{"compound": "elementary step Ni(PF₃)* → Ni* + PF₃* on the Al-terminated NiAl(100) slab", "method": "harmonic transition-state theory on rev-vdW-DF2", "remark": "this method missed its lab check on barriers; only an estimate, as no saddle converged", "log10 kf(200 °C) in s⁻¹": 1.1, "log10 kf(300 °C) in s⁻¹": 3.2, "log10 kf(400 °C) in s⁻¹": 4.6, "log10 of the site-normalized backward rate constant in s⁻¹ at unit coverages, 300 °C": -2.3}
{"compound": "Si2N2O", "system": "recoiling O atom, sinoite structure, axes c < b < a, bonded to 2 Si, 200-atom cell at 0 K, kicked about 3° off the line of one of its bonds, towards that neighbour, 3° from pointing at a bonded neighbour, 84° from the c axis, on a line that passes 0.1 Å from the Si atom 1.6 Å ahead, one trajectory after a recoil of 51.4 eV", "method": "r2SCAN molecular dynamics", "number of nitrogen vacancies remaining": 0.00, "number of oxygen vacancies remaining": 1, "number of silicon vacancies remaining": 1, "final count of defect atoms (interstitials + shifted atoms + antisites)": 7, "like-atom replacement count": 0.00, "final displacement of the primary knock-on atom [angstrom]": 3.6}
{"compound": "aminated m-HfO₂(001) surface with bridging NH₂ and bridging OH coverages of 3.8 and 3.8 nm⁻², respectively", "system": "surface Hf atom (bonded to 6 O, and to F of the adsorbate; 1.6 Å below the adsorbate-free surface's top heavy atom) beside reacted F2 (split into F (on N) and F (on Hf)), adsorbate coverage of 0.95 per nm²", "method": "PBEsol ΔSCF on r2SCAN+rVV10 geometries", "remark": "its lab check passed, but had no case like this; the surface is metastable, as it has a lower form; other products may be lower; less sure for a transition metal in a compound", "ΔEB(Hf 4f7/2) relative to the substrate line [eV]": 0.21}
{"compound": "ligand-dissociation step Ir(cyclo[C(CHCH₃)CHCHCHCH])* ⟶ Ir* + cyclo[C(CHCH₃)CHCHCHCH]* at the Ir(211) surface", "method": "harmonic transition-state theory on optB88-vdW//rev-vdW-DF2", "remark": "the same calculation in rev-vdW-DF2 missed its lab check on barriers; an adsorbate's ring lies on the surface, and has nearly left its metal; the saddle has no imaginary mode on a rigid slab", "log10 kf(200 °C) in s⁻¹": 3.0, "log10 kf(300 °C) in s⁻¹": 4.7, "log10 kf(400 °C) in s⁻¹": 5.9}
{"compound": "clean InAs(001)-β2(2×4)", "system": "reaction Ga(CH3)3(g) → Ga(CH3)2* + CH3* (dissociative adsorption) at the two atoms of one dimer (bare As and bare As), top-dimer site, 2.96 nm² simulation cell", "method": "r2SCAN+rVV10", "transition-state interatomic distance of the Ga–As bond made in the reaction [angstrom]": 4.31, "transition-state interatomic distance of the C–As bond made in the reaction [angstrom]": 2.27, "TS bond length of the Ga–C bond that is cleaved [angstrom]": 2.45, "lower limit of the transition-state imaginary frequency [cm-1]": 141}
{"compound": "SiH₃CH₃* → SiH₂CH₃* + H* step on NiSi(111) with Ni/Si termination and a dmap precoverage of 1.9 nm⁻²", "system": "1.54 nm² cell, dmap: 1-dimethylamino-2-propoxide", "method": "RPBE//rev-vdW-DF2", "remark": "the layer rearranges into a lower form than its reference; the layer has a lower arrangement that the search missed; the saddle has no imaginary mode on a rigid slab; the barrier may be too low, as DFT didn't follow the whole path", "reverse barrier referenced to the products adsorbed separately [eV]": 1.49}
{"compound": "cubic Y₂O₃", "space_group": "Ia3̄", "system": "Si(Y)–Hᵢ pair, charge 0, on the Y site with 6 O at 2.28 Å, atom: O with 3 Y at 2.12 to 2.20 Å, 2.5 Å from the defect", "method": "r2SCAN ΔSCF", "remark": "such values missed their lab check", "O 1s core-level shift relative to the perfect crystal [eV]": -0.67, "O 1s BE shift due to initial-state effects, relative to the perfect lattice [eV]": -0.66, "final-state relaxation contribution to the O 1s BE shift from the perfect-lattice value [eV]": -0.01}
{"compound": "SiH₃ on Co/Si-terminated CoSi(100) at an EtCp precoverage of 1.9 per nm²", "system": "cell cross-section 1.56 nm^2", "method": "optB88-vdW//rev-vdW-DF2", "remark": "the same calculation in rev-vdW-DF2 missed its lab check on clean surfaces; the clean surface's cell may differ in width", "coverage-induced change in adsorption energy from the clean surface (positive if weaker) [eV]": -0.14}